Calculated properties

formula & symmetry & theory & result \\
\hline
Ba6Pt2CuBr3 & C2/m & r²SCAN+rVV10 & partial DOS of Ba 5d states at E_F per eV and Ba atom 0.95; partial DOS of Pt 5d states at E_F per eV and Pt atom 0.053; partial DOS of Cu 3d states at E_F per eV and Cu atom 0.020; partial DOS of Br 4p states at E_F per eV and Br atom 0.084 \\
La3N2Se & P-3m1 & r2SCAN & partial DOS of La 5d states at E_F per eV and La atom 0.37; partial DOS of La 4f states at E_F per eV and La atom 0.044; partial DOS of N 2p states at E_F per eV and N atom 0.023; partial DOS of Se 4p states at E_F per eV and Se atom 0.034 \\
SrY4Zn5 & P4/mmm & r2SCAN & partial DOS of Sr 4d states at E_F per eV and Sr atom 0.66; partial DOS of Y 4d states at E_F per eV and Y atom 1.34; partial DOS of Zn 3d states at E_F per eV and Zn atom 0.018 \\
Mg2IrCu & P4/mmm & r2SCAN & partial DOS of Ir 5d states at E_F per eV and Ir atom 0.38; partial DOS of Cu 3d states at E_F per eV and Cu atom 0.086 \\